Calculations on thermal ALD of Mo on Mo(111) from MoF6, then H2O (doses: 10 Pa for 2 s then 100 Pa for 10 s, with 5 s purges) with a mean-field microkinetic model on r²SCAN+rVV10//rev-vdW-DF2 (worse than guessing on published processes) (remark: this model missed its lab check; saturation is unsure, as dense layers rebuild the surface; no growth of Mo, with solid MoO2 favoured; that may be false, as this functional puts deposition too far uphill) yield a net areal density of Mo atoms added per cycle at 200 °C of 0.00 atoms/nm², a net areal density of Mo atoms added per cycle at 300 °C of 0.00 atoms/nm² and a net areal density of Mo atoms added per cycle at 400 °C of 0.00 atoms/nm². With rev-vdW-DF2 + harmonic transition-state theory, we obtain for inward hopping of B at the Si termination of PtSi(011) (b < a < c setting, 1.3 B/nm², from the most stable surface site to the most stable site within 2.37 Å of the surface) (remark: not checked against measurements; metastable, as a structure with a displaced host atom lies lower; a lower route may have been missed; a lower minimum on the outer side makes the barrier from there higher; the saddle leads to a state with a displaced host atom) a common logarithm of the first-order rate constant (s⁻¹) at 200 °C of 0.6, a common logarithm of the first-order rate constant (s⁻¹) at 300 °C of 2.8 and a common logarithm of the first-order rate constant (s⁻¹) at 400 °C of 4.3. Calculations on an N atom (bonded to 2 Si at 1.66 to 1.70 Å and 1 As at 2.04 Å; bonded to the added As; 1.8 Å into the amorphous Si3N4 from the interface) at a Si dangling bond (backed by two N and one O) with As in place of the Si (charge 0; 0.4 Å into the amorphous Si3N4 from the interface) in a stack of SiO$_2$-covered Si$_3$N$_4$ with r²SCAN ΔSCF on HSE06 geometries (remark: atoms' shifts narrowly missed their lab check; one small model of the interface) yield a N 1s BE shift vs. the same atom without the defect of -0.32 eV. Calculations on the ligand transfer F* + SiCl2(CH3)2 → Cl* + SiFCl(CH3)2, which hands Cl to a top In atom (originally bonded to 3 O and 3 F) on fluorine-terminated bixbyite-type In$_2$O$_3$(111) with a F surface density of 3.4 nm⁻² (A = 1.78 nm² per surface cell) with transition-state theory on r²SCAN+rVV10 (remark: this method missed its lab check on barriers; the reagent may bind far more strongly at the surface's O) yield a log10 k (k in s⁻¹) at 150 °C, starting from the adsorbed state of 2.0, a log10 k (k in s⁻¹) at 250 °C, starting from the adsorbed state of 3.8 and a log10 k (k in s⁻¹) at 350 °C, starting from the adsorbed state of 5.0.